Calculated properties

the gas-phase oxidative addition Ru(PhEt) + H2S → RuH(PhEt)(SH), PhEt: ethylbenzene; PW6B95-D3(BJ)//ωB97X-D3(BJ) (ωB97X-V for some structures) (remark: the same calculation in ωB97M-V missed its lab check on activation energies); Δ‡H at 298 K (triplet PES, referenced to separated reactants) -83.6 kJ/mol
protonolysis reaction NbCl5(g) + CH3CH2OH(g) → Nb(CH3CH2O)Cl4(g) + HCl(g); PBE0-D3(BJ)//ωB97X-D3(BJ) (remark: the same calculation in ωB97M-V missed its lab check on activation energies); ΔH‡(298 K) relative to separated reactants on the singlet surface -11.8 kJ/mol
the gas-phase oxidative addition Rh(EtCp) + H2O → RhH(EtCp)(OH); PBE0-D3(BJ)//ωB97X-D3(BJ) (remark: the same calculation in ωB97M-V missed its lab check on activation energies); ΔH‡(298 K) relative to separated reactants on the singlet surface 20.7 kJ/mol
the gas-phase abstraction Ga(C2H5)3 + O → Ga(C2H4)(C2H5)2 + OH; ωB97M-V//ωB97X-D3(BJ) (remark: this method missed its lab check on activation energies; the saddle lies below the separated products); Δ‡H at 298 K (triplet PES, referenced to separated reactants) -99.6 kJ/mol
the gas-phase protolysis SiF3CH3 + HF → SiF4 + CH4; ωB97M-V//ωB97X-D3(BJ) (remark: this method missed its lab check on activation energies); ΔH‡(298 K) relative to separated reactants on the singlet surface 142.3 kJ/mol
gas-phase abstraction pathway from IrH(CO)4 + Cl to Ir(CO)4 + HCl; PBE0-D3(BJ)//ωB97X-D3(BJ) (remark: the same calculation in ωB97M-V missed its lab check on activation energies; strong spin-orbit coupling is left out); activation enthalpy ΔH‡ at 298 K for the doublet pathway from isolated reactants -57.5 kJ/mol
the gas-phase protolysis MoO(OH)3Cl + H2O → MoO(OH)4 + HCl; ωB97M-V//ωB97X-D3(BJ) (remark: this method missed its lab check on activation energies; the saddle lies below the separated products); ΔH‡(298 K) relative to separated reactants on the singlet surface 4.4 kJ/mol
protonolysis reaction SiHI(CH3)2(g) + HI(g) → SiHI2CH3(g) + CH4(g); CCSD(T)//ωB97X-D3(BJ) (remark: the same calculation in ωB97M-V missed its lab check on activation energies; its basis overbinds saddles with such heavy atoms, so the barrier is probably too low); ΔH‡(298 K) relative to separated reactants on the singlet surface 161.3 kJ/mol
the gas-phase ligand exchange Mo(CH2CHCH2)Cp(CO)2 + SiH(CH3)3 → MoHCp(CO)2 + Si(CH2CHCH2)(CH3)3; r2SCAN-D4//ωB97X-D3(BJ) (remark: not checked against measurements); ΔH‡(298 K) relative to separated reactants on the singlet surface 174.7 kJ/mol
protonolysis reaction GeCl2I2(g) + HI(g) → GeClI3(g) + HCl(g); r2SCAN-D4//ωB97X-D3(BJ) (remark: the same calculation in ωB97M-V missed its lab check on activation energies); ΔH‡(298 K) relative to separated reactants on the singlet surface 113.0 kJ/mol
the gas-phase abstraction Al(C2H5)3 + H → Al(C2H4)(C2H5)2 + H2; PBE0-D3(BJ)//ωB97X-D3(BJ) (remark: the same calculation in ωB97M-V missed its lab check on activation energies); activation enthalpy ΔH‡ at 298 K for the doublet pathway from isolated reactants -14.0 kJ/mol
the gas-phase protolysis TaBr5 + CH3CH(CH3)OH → Ta(CH3CH(CH3)O)Br4 + HBr; ωB97M-V//ωB97X-D3(BJ) (remark: this method missed its lab check on activation energies); ΔH‡(298 K) relative to separated reactants on the singlet surface -21.1 kJ/mol
protonolysis reaction Hf(CH3O)4(g) + CH3SH(g) → Hf(CH3O)3(CH3S)(g) + CH3OH(g); ωB97M-V//ωB97X-D3(BJ) (remark: this method missed its lab check on activation energies; the saddle lies below the separated products); ΔH‡(298 K) relative to separated reactants on the singlet surface 16.0 kJ/mol
protonolysis reaction Ta(CH3O)2Cl3(g) + CH3OH(g) → Ta(CH3O)3Cl2(g) + HCl(g); PBE0-D3(BJ)//ωB97X-D3(BJ) (remark: the same calculation in ωB97M-V missed its lab check on activation energies; the saddle lies below the separated products); ΔH‡(298 K) relative to separated reactants on the singlet surface -6.4 kJ/mol
the gas-phase ligand exchange SiF4 + AlI3 → SiF3I + AlFI2; r2SCAN-D4//ωB97X-D3(BJ) (remark: not checked against measurements; the saddle lies below the separated products); ΔH‡(298 K) relative to separated reactants on the singlet surface 36.9 kJ/mol
the gas-phase ligand exchange SiF4 + Si(CH3)3(N(CH3)2) → SiF3N(CH3)2 + SiF(CH3)3; r2SCAN-D4//ωB97X-D3(BJ) (remark: not checked against measurements); ΔH‡(298 K) relative to separated reactants on the singlet surface 55.1 kJ/mol
the gas-phase ligand exchange SiH2I2 + SiCl4 → SiHClI2 + SiHCl3; CCSD(T)//ωB97X-D3(BJ) (remark: not checked against measurements; its basis overbinds saddles with such heavy atoms, so the barrier is probably too low); ΔH‡(298 K) relative to separated reactants on the singlet surface 183.9 kJ/mol
gas-phase abstraction pathway from Zn(C2H5)2 + O to Zn(C2H4)(C2H5) + OH; PW6B95-D3(BJ)//ωB97X-D3(BJ) (remark: the same calculation in ωB97M-V missed its lab check on activation energies; the saddle lies below the separated products); Δ‡H at 298 K (triplet PES, referenced to separated reactants) -106.6 kJ/mol
gas-phase protolysis Sc(Me-amd)3 + H2O2 → Sc(Me-amd)2(OOH) + HMe-amd, HMe-amd: N,N'-dimethylacetamidine, Me-amd: N,N'-dimethylacetamidinate; ωB97M-V//ωB97X-D3(BJ) (remark: this method missed its lab check on activation energies; the saddle lies below the separated products); ΔH‡(298 K) relative to separated reactants on the singlet surface -58.2 kJ/mol
the gas-phase protolysis SnH3(CH3) + H2 → SnH4 + CH4; PW6B95-D3(BJ)//ωB97X-D3(BJ) (remark: the same calculation in ωB97M-V missed its lab check on activation energies); ΔH‡(298 K) relative to separated reactants on the singlet surface 284.0 kJ/mol
gas-phase oxidative addition of CH3CH2I to Cu(acac) to give Cu(C2H5)(acac)I, acac: acetylacetonate; ωB97M-V//ωB97X-D3(BJ) (remark: this method missed its lab check on activation energies; backside and radical paths weren't searched); ΔH‡(298 K) relative to separated reactants on the singlet surface -22.5 kJ/mol
ligand-exchange pathway from InCl3 + GeH4 to InHCl2 + GeH3Cl in the gas phase; PBE0-D3(BJ)//ωB97X-D3(BJ) (remark: not checked against measurements); ΔH‡(298 K) relative to separated reactants on the singlet surface 73.1 kJ/mol
the gas-phase oxidative addition MoBr4 + H2O → MoH(OH)Br4; PBE0-D3(BJ)//ωB97X-D3(BJ) (remark: the same calculation in ωB97M-V missed its lab check on activation energies); Δ‡H at 298 K (triplet PES, referenced to separated reactants) 247.7 kJ/mol
the gas-phase insertion SiCl(CH3)3 + GeH2 → CH3Si(CH3)2GeH2Cl; r2SCAN-D4//ωB97X-D3(BJ) (remark: the same calculation in ωB97M-V missed its lab check on activation energies); ΔH‡(298 K) relative to separated reactants on the singlet surface -3.2 kJ/mol
protonolysis reaction Sn(CH3)4(g) + HBr(g) → Sn(CH3)3Br(g) + CH4(g); PBE0-D3(BJ)//ωB97X-D3(BJ) (remark: the same calculation in ωB97M-V missed its lab check on activation energies); ΔH‡(298 K) relative to separated reactants on the singlet surface 59.8 kJ/mol
protonolysis reaction Ti(OH)3Br(g) + H2O(g) → Ti(OH)4(g) + HBr(g); r2SCAN-D4//ωB97X-D3(BJ) (remark: the same calculation in ωB97M-V missed its lab check on activation energies; the saddle lies below the separated products); ΔH‡(298 K) relative to separated reactants on the singlet surface 2.2 kJ/mol
the gas-phase addition MoO2(acac)2 + CH3OH → MoO(CH3O)(acac)2(OH), acac: acetylacetonate; PBE0-D3(BJ)//ωB97X-D3(BJ) (remark: not checked against measurements; part of the path wasn't followed, so the barrier may be higher); ΔH‡(298 K) relative to separated reactants on the singlet surface 89.5 kJ/mol
the gas-phase reaction IrHBr2 → IrBr + HBr; CCSD(T)//PBE0-D3(BJ) (remark: not checked against measurements; the saddle lies below the separated products; the program warned about an electronic state); one-step enthalpic barrier at 298 K 151.3 kJ/mol
the gas-phase protolysis Ti(N(CH3)2)3Cp + CH3OH → Ti(N(CH3)2)2(CH3O)Cp + HN(CH3)2; r2SCAN-D4//ωB97X-D3(BJ) (remark: the same calculation in ωB97M-V missed its lab check on activation energies); ΔH‡(298 K) relative to separated reactants on the singlet surface 6.4 kJ/mol
gas-phase reaction Rh(C2H4)2(acac) + HBr → RhH(C2H4)2(acac)Br, acac: acetylacetonate; r2SCAN-D4//ωB97X-D3(BJ) (remark: the same calculation in ωB97M-V missed its lab check on activation energies; part of the path wasn't followed, so the barrier may be higher); ΔH‡(298 K) relative to separated reactants on the singlet surface 4.9 kJ/mol
ligand-exchange pathway from PtCl2(CO)2 + SiF4 to PtClF(CO)2 + SiClF3 in the gas phase; PBE0-D3(BJ)//ωB97X-D3(BJ) (remark: not checked against measurements); ΔH‡(298 K) relative to separated reactants on the singlet surface 132.6 kJ/mol
the gas-phase protolysis TaBr5 + (CH3)3CNH2 → Ta((CH3)3CNH)Br4 + HBr; PW6B95-D3(BJ)//ωB97X-D3(BJ) (remark: the same calculation in ωB97M-V missed its lab check on activation energies); ΔH‡(298 K) relative to separated reactants on the singlet surface 30.7 kJ/mol